Computed values

compound & symmetry & case & functional & softest optical mode frequency at q = 0 (negative if unstable) [cm-1] \\
\hline
MnAlBSnO6 & R3 & - & PET-OMat-S (machine-learned potential) & 106.1 \\
Be2Cd3S4Te & R3m & - & PET-OMat-S (machine-learned potential) & 31.58 \\
NaBiPb2O6 & C2/m & - & MACE-MPA-0 (machine-learned potential) & -57.93 \\
AlGa2N3 & Cmc21 & at the lattice parameters of AlIn2N3 & DFT (PBEsol) & 145.1 \\
C3H12GaN & R3m & at 8 GPa & HSE06+D3 & -274.4 \\
C14H20MnN2S10 & P-1 & - & HSE06+D3(BJ) & 41.60 \\
FeCo4Ni & P6/mmm & - & rVV10 & -52.92 \\
C8H16N2O8S2 & P-1 & at 2 GPa & r2SCAN+D3(BJ) & 47.66 \\
ZnSe & P63mc & uniaxial strain ∥ [11-20]: -2.4% & DFT (PBEsol) & 20.31 \\
Mg2Co5O7 & Imm2 & - & rigid-ion Morse (force field) & 50.14 \\
Mo3GeSi5 & I4mm & - & SevenNet-l3i5 (machine-learned potential) & 98.96 \\
Ge2TeSe & P4/mmm & - & DFT-LDA & -98.44 \\
In2Ga2Sb3As & Pm & - & DFT (PBEsol) & 33.58 \\
YZrSbO6 & P312 & - & DFT (PBEsol) & 86.58 \\
K2AuCuTe2 & C2/m & - & PET-OMat-S+D3(BJ) (machine-learned potential) & 17.68 \\
HfSiC2 & P3m1 & - & PET-OMat-S (machine-learned potential) & 14.44 \\
SnS2 & - & 2D slab & DFT-LDA & 197.4 \\
NiAl2 & Fm-3m & - & PET-OMat-S (machine-learned potential) & 270.5 \\
In5AlP4Sb2 & P3m1 & - & DFT (PBEsol) & 24.58 \\
Pb2LiCuS2F2 & P-4m2 & - & SevenNet-0 (machine-learned potential) & 38.14 \\
ZnTa2O6 & P42/mnm & - & MACE-MPA-0 (machine-learned potential) & 41.16 \\
Na2InGaSe4 & Amm2 & - & DFT (PBEsol) & 23.57 \\
MnCo4MgAl2 & Pmmm & - & PET-OMat-S (machine-learned potential) & 108.6 \\
Sr2AgPd3Al4 & P-4m2 & - & PET-OMAD-S (machine-learned potential) & 60.00 \\
AgHfNbC & P2/m & - & DFT (PBEsol) & 48.69 \\
TiNb4Mo & F-43m & - & PET-OMat-S (machine-learned potential) & 35.83 \\
C2F6Hg2O6S2 & P-1 & at 3 GPa & rVV10 & 36.70 \\
TiMn2In & P4/mmm & - & MACE-MPA-0 (machine-learned potential) & 109.2 \\
Ti5Ga & Cmmm & - & HISS & 165.1 \\
Fe3Pd & Immm & - & EAM (force field) & 108.3 \\
SrPbBi2 & P4/mmm & - & DFT-LDA & 46.55 \\
Cu8Al & I4/mmm & - & DFT (PBEsol) & 143.6 \\